Calculated properties

According to LDA, the (101) surface of AlIn [P4/mmm] (5.1 Å film) (remark: doubtful: it includes the strain energy of another functional's geometry) has a surface energy of 0.65 J/m2. At the r²SCAN level, a neutral O vacancy (V_O) in monoclinic GeSiN2O [P21, no. 4] (supercell size: 30 atoms, reference: pure elements) (remark: doubtful: it includes the strain energy of another functional's geometry) shows a defect formation energy of 4.55 eV.